With rev-vdW-DF2, we obtain for the band of the skeletal bend at C bonded to O and Ru (mixed with the skeletal bend at Ru bonded to six C and O; the highest in wavenumber of 3 such; 2 modes per cell) at the reacting site after the step Ru(chd)(CO)3 → Ru(chd)(CO)2* + CO (chd = 1,3-cyclohexadiene) on (101) surface of α-cristobalite SiO<sub>2</sub> with 4.9 Q³ silanols/nm² (1.6 nm² surface cell) (remark: not checked against measurements; the product may have lower forms) an infrared intensity (per cell, field normal to the surface) of 7.1 km/mol.